First-principles data

CaAgAs in P63mc; DFT (r2SCAN); ΔHf -0.86 eV per atom